Computed values

triclinic AgIn₆Au₅Sn₃ (P1, no. 1), Ga atom occupying an In lattice site (Ga_In) (site 1 of 6), 1 in 12
functional: HSE06
density of electronic states g(E) within roughly 0.4 eV on either side of the Fermi level: 0.301 states/eV per atom

trigonal Ba₃Ti₂PbO₉ (P3̄m1, no. 164), F atom occupying an O lattice site (F_O) (next to 2 Ti), 1 in 18
functional: r2SCAN
remark: doubtful: it includes the strain energy of another functional's geometry
ΔE_sub: -1.06 eV

monoclinic Hf₂ZrAgN (P2/m, no. 10), P atom occupying a N lattice site (P_N), 1 in 6
functional: PBEsol
ΔE_sub: 3.48 eV

(100) tetragonal Rb₂NaLaF₆ surface (I4/m, no. 87), 9.5 Å film
functional: PBEsol
⟨dNN⟩: 2.321 Å
slab thickness between the outermost nuclei: 8.940 Å
shortest interatomic distance: 2.165 Å

gamma′-Ni₃Al, Mn atom occupying an Al lattice site (Mn_Al), 1 in 8
functional: r2SCAN
density of electronic states g(E) within roughly 0.4 eV on either side of the Fermi level: 0.619 states/eV per atom
spin polarisation near the Fermi level: -44.07 %
total magnetization of the cell: 12.41 μ_B
maximum atom-resolved spin moment: 3.690 μ_B

Ru5Rh (R32), (10-10) surface, 6.7 Å film
functional: PBEsol
theoretical band-gap energy: 0.00 eV

(001) orthorhombic Ni₈Sn₂Sb surface (Immm, no. 71), 5.5 Å film
functional: LDA
remark: doubtful: it includes the strain energy of another functional's geometry
surface energy γ: 2.21 J/m^2

(112̄0) rhombohedral Fe₂CoNi surface (R3m, no. 160), 6.2 Å film
functional: HSE06
theoretical band-gap energy: 0.00 eV

monoclinic In₂Ga₂N₃As (Cm, no. 8), neutral F interstitial defect (Fᵢ), 32-atom cell, from the pure elements
functional: PBEsol
remark: doubtful
E_form: -3.02 eV

orthorhombic ThNpO₂Se₂ (Imma, no. 74)
functional: HSE06
maximum atom-resolved spin moment: 3.075 μ_B

(110) orthorhombic CuBiSF₂ surface (Cmcm, no. 63), 7.3 Å film
functional: PET-OMAD-S (machine-learned potential)
surface energy γ: 0.27 J/m^2

trigonal Cs₆OTe₂ (P3̄, no. 147), I atom occupying a Te lattice site (I_Te), 1 in 6
functional: SCAN
remark: doubtful: the moment doesn't fit the electron count, so bands are partly filled on this k-mesh
total magnetization of the cell: 0.750 μ_B
maximum atom-resolved spin moment: 0.007 μ_B